First-principles data

## Zr2PdAu (Fm-3m)
HSE06 hybrid DFT results
D(E) averaged from about 0.2 eV below to about 0.2 eV above E$_F$: 0.973 states/eV per atom
mean Fermi velocity ⟨v$_F$⟩: 4.437 10⁵ m/s